Calculated properties

[r2SCAN] GaSi2 (P-3m1), on the lattice of GaAl2 (remark: doubtful): average Fermi velocity = 12.49 10⁵ m/s
[r2SCAN+rVV10] FeGa2Te4 (P-42m), at 1.5 GPa: calculated band gap E_g = 0.30 eV
[r2SCAN] La₂O₂Te (I4/mmm), in the Gd₂O₂Te lattice: lowest optical-branch frequency at the BZ center (negative for an imaginary mode) = 112.3 cm-1
[LDA] Sn₂SSe₃ (P3̄m1), ordered P3̄m1 structure with 25% unlike-atom pairs (remark: doubtful: it includes the strain energy of another functional's geometry): relative energy E_rel (reference: P3m1 ordering) = 0.134 meV per atom
[PET-MAD-S 1.6 (machine-learned potential)] SiO₂ (Ima2), (001) plane strained biaxially by +1.6%: strain energy = 3.917 meV per atom, avg. in-plane stress (+ = tension) = 2.117 GPa
[rigid-ion Morse (force field)] CaMnO2 (C2/m), -1.6% biaxial strain in the (001) plane: cell volume per atom = 12.1 Å³ per atom
[PBEsol] HfZrO₄ (Pc), uniaxial [001] strain of +0.75%: cell volume per atom = 11.5 Å³ per atom
[AM05] KI (Fm-3m), -1.5% uniaxial strain along [110]: calculated E_g^dir = 4.037 eV; vs experimental value: unstrained KI (rocksalt, Fm-3m): band gap 6.0 eV
[MACE-MPA-0 (machine-learned potential)] La₃LuO₆ (P3m1): enthalpy of formation = -3.59 eV per atom
[r2SCAN+D3(BJ)] ZnCdSnO3 (P4mm): enthalpy of formation = -1.10 eV per atom
[vdW-DF-cx] AlF₃ (Pm3̄m), (001) plane strained biaxially by -3%: electron band mass = 0.57 m_0
[HSE06@PBE] Bi2Se3, sheet: CBM depth below vacuum = 4.91 eV
[PET-OMAD-S (machine-learned potential)] SrMg₄Si₃ (P4/mmm): lowest optical-branch frequency at the BZ center (negative for an imaginary mode) = 103.6 cm-1
[PBE+D3(BJ)] 1T-HfS2 (P-3m1), +1.5% biaxial strain in the (0001) plane: cell volume per atom = 22.1 Å³ per atom
[r2SCAN] HfNbC₂ (Fd3̄m) (remark: doubtful: it includes the strain energy of another functional's geometry): relative energy E_rel (reference: P4/mmm ordering) = -16.44 meV per atom
[r2SCAN] MgGaAlSe4 (I-4): enthalpy of formation = -1.05 eV per atom
[PBE] inverse perovskite Sc₃AlC, in the Sc₃GaC lattice (remark: doubtful): density of states within about 0.2 eV of the Fermi energy = 0.200 states/eV per atom
[PBE] pyrochlore Bi₂Sn₂O₇ (Fd3̄m), uniaxial [001] strain of -1%: mass density = 8.241 g/cm^3, average distance from each atom to its closest neighbor = 2.155 Å, d_min(Bi–first shell) = 2.324 Å, d_max from Bi to its first coordination shell = 2.619 Å, average lateral strain = 0.292 %
[PBE] Sr3Zr2NbO9 (P-3m1), +1.5% uniaxial strain along [11-20] (remark: doubtful: the cell may not be fully relaxed): average distance from each atom to its closest neighbor = 2.213 Å, d_min(Sr–first shell) = 2.875 Å, d_max from Sr to its first coordination shell = 2.976 Å
[LDA] ScSe (P3̄m1), (0001) plane strained biaxially by -1%: calculated band gap E_g = 0.00 eV
[LDA] La₅YO₉ (R3) (remark: doubtful: it includes the strain energy of another functional's geometry): enthalpy of formation = -3.75 eV per atom
[r2SCAN] AlBN₂ (Amm2), P = 1.5 GPa: electron band mass = 0.45 m_0
[PBEsol] K₂ClBr (C2/m), [100], [010] shear strain component = +6.75%: static ε_r = 5.9
[PBEsol] HfZrC₂ (R3̄m), (0001) plane strained biaxially by -1%: density of states within about 0.2 eV of the Fermi energy = 0.147 states/eV per atom, strain energy = 4.216 meV per atom, avg. in-plane stress (+ = tension) = -5.404 GPa
[PBEsol] Mg₄VN₄ (P4̄3m), (110) plane strained biaxially by -1.2%: magnetic moment per atom = 0.11 Bohr magnetons per atom
[PBE+U] NaCoMo₂O₈ (P1̄): a-axis length = 5.342 Å, b lattice parameter = 5.619 Å, cell parameter along the c axis = 13.99 Å
[PBE] LaYO₃ (P3m1), -2.25% uniaxial deformation along [11̄00], cell otherwise fixed (remark: doubtful: the k-points may have missed a band edge, or a crossing of bands): electron band mass = 1.08 m_0
[LDA] TiTa₈AlC₆ (P6̄m2): density of states within about 0.4 eV of the Fermi energy = 0.450 states/eV per atom, maximum local spin moment = 0.001 μB
[r2SCAN] PbSnSSe (Pmm2), uniaxial [001] strain of -1.5%: calculated band gap E_g = 0.00 eV
[PBEsol] TiRuIrAl (P4mm), uniaxial [001] strain of +3% (remark: doubtful): strain energy = 12.70 meV per atom
[PBEsol] In₂SbAs (P4̄m2), ordered P4̄m2 structure with 22% unlike-atom pairs (remark: doubtful: it includes the strain energy of another functional's geometry): enthalpy of formation = -0.11 eV per atom
[PBEsol] Pb2SnHfO6 (R3m), -1.5% uniaxial strain along [11-20]: calculated E_g^dir = 2.841 eV